Simulation summary

pristine TiN (100) facet, P atom (in C4H10O3P; bonded to 3 O and C) of reacted BuPO3H2 (split into C4H10O3P (on Ti) and H (on Ti)), adsorbed at a surface density of 0.56 × 10¹⁴ per cm² by RPBE ΔSCF on r2SCAN+rVV10 geometries (remark: not checked against measurements; other products may be lower; the hole is probably overscreened in this small cell) -> core-level P 2p3/2 binding-energy shift (relative to P bonded to 3 O and C in gaseous BuPO3H2, after adding the adsorbate-free surface's work function) -3.06 eV
clean amorphous Al₂O₃, P atom (bonded to 3 H, and to Al of the surface) of intact adsorbed PH3, adsorbed at a surface density of 0.90 × 10¹⁴ per cm² by PBEsol ΔSCF on r2SCAN+rVV10 geometries (remark: not checked against measurements; one small patch, and a learned potential made the glass) -> P 2p3/2 core-level shift with respect to P bound to 3 H atoms in gaseous PH₃ 0.80 eV